First-principles data

With DFT-r2SCAN, we obtain for Ti6ZnGa2 [C2/m] a principal component of the electric field gradient at the zinc site of -1.38 ×10²¹ V/m², a quadrupole asymmetry parameter for zinc of 0.65, a magnitude of the Zn quadrupole coupling constant of 4.06 MHz, a highest ν$_{NQR}$(Zn) of 1.14 MHz, a principal component of the electric field gradient at the gallium site of 7.81 ×10²¹ V/m² and a quadrupole asymmetry parameter for gallium of 0.60.
With r2SCAN+rVV10, we obtain for AgLaSrS$_{3}$ [Cmcm] a number of electrons in occupied 4d states per Ag atom of 9.8, a centre of gravity of the occupied Ag 4d states with respect to the top of the valence band of -3.68 eV, a number of electrons in occupied 5d states per La atom of 1.9, a number of electrons in occupied 4f states per La atom of 0.2, a centre of gravity of the occupied La 4f states with respect to the top of the valence band of -1.20 eV and a number of electrons in occupied 3p states per S atom of 5.0.
Calculations on potassium pentadecaphosphide [P$\bar{1}$] with r2SCAN+rVV10 yield an average Bader volume of K of 21.6 Å^3 and an average Bader volume of P of 22.8 Å^3.
Calculations on CrZnKTe$_{3}$ [P2$_{1}$/m] with r2SCAN+rVV10 yield a m$_{h}$* at 6° from [101] of 0.29 mₑ, a hole effective mass along the b axis of 1.6 mₑ and a hole effective mass along [10$\bar{1}$] of 3.7 mₑ.
Calculations on TlGeTaS$_{5}$ [P$\bar{1}$] with DFT-r2SCAN yield an average Bader volume of Tl of 32.1 Å^3, an average Bader volume of Ge of 12.5 Å^3, an average Bader volume of Ta of 12.1 Å^3 and an average Bader volume of S of 27.9 Å^3.
Calculations on Fr2NaGdBr6 [Fm-3m] with r2SCAN+rVV10 yield an electron DOS mass m$_{de}$ of 25 mₑ, a CB effective density of states at 300 K of 3.2e+21 cm⁻³, an energy distance to the next-lowest conduction band with the same spin orientation of 0.05 eV, an opposite-spin CB edge relative to the overall CB minimum of 0.94 eV, a hole effective mass of 1.9 mₑ and a hole density-of-states effective mass of 7.1 mₑ.
With DFT-r2SCAN, we obtain for RhCeSb [Pnma] an absorptive part ε$_{2}$ of the interband dielectric function averaged from 800 to 2500 nm of 20.
With DFT-r2SCAN, we obtain for GaCuTi$_{4}$C$_{2}$ [P$\bar{6}$m2] an unscreened free-electron (Drude) plasma energy of 3.43 eV, an unscreened plasma energy (minimum over polarisation directions) of 2.13 eV, a ħω of the lowest plasmon of 15.81 eV, a solar absorptance α$_{s}$ (opaque) of 47 %, a daylight transmission at 10 nm thickness of 28 % and a width of the photon-energy range with hyperbolic dispersion of 0.00 eV.
With DFT-r2SCAN, we obtain for GaZnPtCo [F$\bar{4}$3m] a Co-projected spin moment magnitude from a calculation with spin-orbit coupling of 1.54 μB.
Calculations on VHfCAs [P$\bar{3}$m1] with DFT-r2SCAN yield an average QTAIM charge of Hf of 1.77 e, an average QTAIM charge of V of 1.36 e, an average QTAIM charge of C of -1.98 e and an average QTAIM charge of As of -1.15 e.
Calculations on Cs2InAlSe4 [C2] with r2SCAN+rVV10 yield an effective mass of electrons at an angle of 3° to the normal of the ab plane of 0.30 mₑ, a m$_{e}$* (3° from [100]) of 0.37 mₑ and an electron effective mass along the b axis of 0.46 mₑ.
With DFT-HSE06, we obtain for InMgF$_{5}$ [C2/c] a calculated energy gap of 7.07 eV.